Calculated properties

Q: What does rev-vdW-DF2 give for Bi2 Ca11 O11 (No. 139)?
A: The ΔHf is -2.82 eV/atom.

Task: estimate the r2SCAN+rVV10 result for silicon monosulfide (No. 36).
Answer: ΔHf -0.49 eV/atom